{"compound": "SrMn2Sb2", "space_group": "P-3m1, trigonal", "system": "(10-12)-oriented surface, terminated by Sb over Mn, from the bulk band edges", "method": "r²SCAN+rVV10", "valence band maximum below the vacuum level [eV]": 4.05}